{"formula": "gaseous B(iPr)Cl2", "case": "name: dichloro(isopropyl)borane", "xc": "binary-encounter-Bethe (BEB) theory on Hartree-Fock orbitals with an ωB97M-V threshold", "remark": "not checked against measurements", "maximum total EI cross section [Å²]": 15.5, "position of the maximum in the electron ionisation cross-section [eV]": 74}
{"formula": "gaseous GaMe2(NMe3)", "case": "name: dimethyl(trimethylamine)gallium", "xc": "binary-encounter-Bethe (BEB) theory on Hartree-Fock orbitals with an ωB97M-V threshold", "remark": "not checked against measurements", "maximum total EI cross section [Å²]": 19.9, "position of the maximum in the electron ionisation cross-section [eV]": 74}
{"formula": "gaseous HOI", "case": "name: hypoiodous acid", "xc": "binary-encounter-Bethe (BEB) theory on Hartree-Fock orbitals with an ωB97M-V threshold", "remark": "not checked against measurements", "maximum total EI cross section [Å²]": 6.73, "position of the maximum in the electron ionisation cross-section [eV]": 66}
{"formula": "gaseous Sn(NHMe)(NEtMe)", "case": "name: (ethylmethylamido)(methylamido)tin", "xc": "binary-encounter-Bethe (BEB) theory on Hartree-Fock orbitals with an ωB97M-V threshold", "remark": "not checked against measurements", "maximum total EI cross section [Å²]": 20.6, "position of the maximum in the electron ionisation cross-section [eV]": 69}
{"formula": "gaseous AsF3", "case": "name: arsenic trifluoride", "xc": "binary-encounter-Bethe (BEB) theory on Hartree-Fock orbitals with an ωB97M-V threshold", "remark": "not checked against measurements", "maximum total EI cross section [Å²]": 5.48, "position of the maximum in the electron ionisation cross-section [eV]": 112}
{"formula": "gaseous CHCl=CHCl", "case": "name: (Z)-1,2-dichloroethylene", "xc": "binary-encounter-Bethe (BEB) theory on Hartree-Fock orbitals with an ωB97M-V threshold", "maximum total EI cross section [Å²]": 10.3}
{"formula": "gaseous (COF)2", "case": "name: oxalyl fluoride", "xc": "binary-encounter-Bethe (BEB) theory on Hartree-Fock orbitals with an ωB97M-V threshold", "maximum total EI cross section [Å²]": 6.78}
{"formula": "gaseous AsH2(OH)", "case": "name: hydroxyarsine", "xc": "binary-encounter-Bethe (BEB) theory on Hartree-Fock orbitals with an ωB97M-V threshold", "remark": "not checked against measurements", "maximum total EI cross section [Å²]": 6.09, "position of the maximum in the electron ionisation cross-section [eV]": 72}